r2SCAN ΔSCF on r2SCAN+rVV10 geometries run on bare wurtzite ZnO(10-10), F atom (in F5W; bonded to W; F-W 1.83 Å; one of 3 alike) of the adsorbed product of the step WF6 → WF5* + F*, coverage 0.75 per nm² (remark: not checked against measurements; the product may have lower forms) finished: F 1s binding-energy shift excluding final-state relaxation, relative to F bound to W in gaseous WF6 = -0.71 eV